Q: What does r2SCAN+rVV10 give for Hg2SiTe4 in I-4 (temperature: 300)?
A: The lattice thermal conductivity in its best direction at 300 K by the Boltzmann equation in r2SCAN is 1.32 W/(m K), the mean lattice thermal conductivity with one isotope of each element at 300 K by the Boltzmann equation in r2SCAN is 1.17 W/(m K), the share of the heat-carrying phonons' scattering that is by four-phonon collisions at 300 K by the Boltzmann equation in r2SCAN is 16.7 %, the free path beyond which half of the heat is carried at 300 K by the Boltzmann equation in r2SCAN is 87.9 nm, the lattice thermal conductivity along a at 300 K by the Boltzmann equation in r2SCAN is 1.32 W/(m K) and the lattice thermal conductivity along b at 300 K by the Boltzmann equation in r2SCAN is 1.32 W/(m K).

Q: What does r²SCAN give for Be2SiO4 in Pc (temperature: 300, grain: 20)?
A: The lattice thermal conductivity in its best direction at 300 K by the Boltzmann equation in r2SCAN is 95.63 W/(m K), the mean lattice thermal conductivity with one isotope of each element at 300 K by the Boltzmann equation in r2SCAN is 79.61 W/(m K), the share of the heat-carrying phonons' scattering that is by four-phonon collisions at 300 K by the Boltzmann equation in r2SCAN is 1.6 %, the free path beyond which half of the heat is carried at 300 K by the Boltzmann equation in r2SCAN is 151.2 nm, the lattice thermal conductivity along a at 300 K by the Boltzmann equation in r2SCAN is 78.81 W/(m K) and the lattice thermal conductivity along b at 300 K by the Boltzmann equation in r2SCAN is 62.14 W/(m K).

Task: estimate the r²SCAN result for Zn2SnGeAs4 in I-4.
Answer: lattice thermal conductivity in its best direction at 300 K by the Boltzmann equation in r2SCAN 16.24 W/(m K) and rise in the lattice thermal conductivity in r2SCAN at 300 K with one isotope of each element 2.5 %

Task: estimate the r2SCAN+rVV10 result for LiCuAsP3 in P21 (temperature: 300).
Answer: lattice thermal conductivity in its best direction at 300 K by the Boltzmann equation in r2SCAN 5.21 W/(m K), mean lattice thermal conductivity with one isotope of each element at 300 K by the Boltzmann equation in r2SCAN 4.24 W/(m K), share of the heat-carrying phonons' scattering that is by four-phonon collisions at 300 K by the Boltzmann equation in r2SCAN 5.2 %, free path beyond which half of the heat is carried at 300 K by the Boltzmann equation in r2SCAN 64.9 nm, lattice thermal conductivity along a at 300 K by the Boltzmann equation in r2SCAN 3.00 W/(m K) and lattice thermal conductivity along b at 300 K by the Boltzmann equation in r2SCAN 4.57 W/(m K)